Computed values

BEEF-vdW gives S at the P position (site 1 of 2) in In6P2As3Sb (P1, No. 1) (1/4 substitution) (remark: doubtful: it includes the strain energy of another functional's geometry) a substitution energy of -0.38 eV.
PET-OMat-S (machine-learned potential) gives Lu at the La position (next to 4 Ag and 8 Si) in La2AgSi3 (Fmmm, No. 69) (1/8 substitution) a substitution energy of 0.70 eV.
HSE06 hybrid DFT predicts that I at the S position (site 2 of 3) in silver orthothiophosphate (Ag3PS4) (Pmn2_1, No. 31) (1/16 substitution) has a substitution energy of 1.11 eV.
optB88-vdW predicts that Hf at the Zr position in ZrI2Cl (Ama2, No. 40) (1/8 substitution) has a substitution energy of 0.24 eV.
HSE06 hybrid DFT gives Se at the O position (4-fold site) in T′-phase lanthanum copper oxide (1/20 substitution) a substitution energy of 5.65 eV.
mBEEF predicts that Se at the Al position in chalcopyrite copper aluminium disulphide (I-42d, No. 122) (1/8 substitution) (remark: doubtful: it includes the strain energy of another functional's geometry) has a substitution energy of 5.25 eV.
DFT (PBEsol) gives Pt at the Cu position in AgCu2Ga2 (P4/mbm, No. 127) (1/12 substitution) a substitution energy of -1.19 eV.
r2SCAN meta-GGA predicts that V substituting for Ti (12-fold site) in Ti3B2 (P4/mbm) (1 in 18) has a substitution energy of -0.26 eV.
DFT-LDA predicts that Na at the Li position in lithium triniobate (LiNb3O8) (Cm, No. 8) (1/4 substitution) (remark: doubtful: it includes the strain energy of another functional's geometry) has a substitution energy of 0.53 eV.
r2SCAN+SOC gives Cl substituting for Se (next to 4 Ca) in BaCa2MgSe4 (Cmcm) (1 in 16) (remark: doubtful: it includes the strain energy of another functional's geometry) a substitution energy of 0.37 eV.
DFT-LDA gives Te at the I position in AgHgSI (P2_12_12_1, No. 19) (1/8 substitution) (remark: doubtful: it includes the strain energy of another functional's geometry) a substitution energy of 1.60 eV.
MACE-MPA-0 (machine-learned potential) gives Hf at the Ti position in Zr3TiN (R-3m, No. 166) (1/7 substitution) a substitution energy of -0.11 eV.
r2SCAN+D3(BJ) gives Bi at the Mo position (site 1 of 2) in TaWMo2Se8 (Cm, No. 8) (1/4 substitution) a substitution energy of 4.86 eV.
r2SCAN meta-GGA gives C at the S position in platinous sulfide (PtS) (P4_2/m, No. 84) (1/16 substitution) a substitution energy of 4.12 eV.
r2SCAN meta-GGA gives a Mn substitutional in elemental chromium (Cr) (Im-3m, No. 229) (1/32 substitution) (remark: doubtful: the cells may be in different spin or electronic states, so their differences needn't come from the stated change) a substitution energy of -7.90 eV.
r2SCAN+D3(BJ)-ATM+SOC predicts that Nb at the W position in Ta2W (C2/m, No. 12) (1/12 substitution) (remark: doubtful: it includes the strain energy of another functional's geometry) has a substitution energy of 0.23 eV.
HSE06 hybrid DFT predicts that Ag at the In position in PdAu4In2 (Cmmm, No. 65) (1/8 substitution) has a substitution energy of 0.66 eV.
HSE06 hybrid DFT predicts that Mn at the Mo position (next to 9 Ge) in TaMo3Ge7Si (Pm, No. 6) (1/6 substitution) (remark: doubtful: the cell isn't fully relaxed) has a substitution energy of 2.62 eV.
DFT (PBEsol) gives Ge at the Cu position in infinite-layer CaCuO2 (1/8 substitution) (remark: doubtful) a substitution energy of -1.19 eV.
BEEF-vdW predicts that V substituting for Nb in Nb3In (Pm-3n) (1 in 24) (remark: doubtful: it includes the strain energy of another functional's geometry) has a substitution energy of 0.36 eV.
HSE06 hybrid DFT predicts that Na at the Nb position in cubic BaNbO3 (1/8 substitution) (remark: doubtful: it includes the strain energy of another functional's geometry) has a substitution energy of -0.35 eV.
r2SCAN+SOC predicts that Si substituting for Al in Nb2CuAl3 (R-3m) (1 in 12) (remark: doubtful) has a substitution energy of 0.11 eV.
PET-OMAD-S+D3(BJ) (machine-learned potential) predicts that P substituting for Ge in Si2GeSn (Ama2) (1 in 8) has a substitution energy of 0.32 eV.
r2SCAN+rVV10 gives N at the C position in Y2CI2 (R-3m, No. 166) (1/7 substitution) a substitution energy of -2.26 eV.